Calculations on MnRh₅Sc₄ (space group P4/mmm) with DFT (r2SCAN) yield an average Bader charge of Sc of 1.57 e, an average Bader charge of Mn of 0.75 e and an average Bader charge of Rh of -1.41 e. Calculations on B₂Na₃O₆Y (space group P2₁/c) with DFT (r2SCAN) yield a r2SCAN-calculated gap in the absence of spin-orbit effects of 4.47 eV.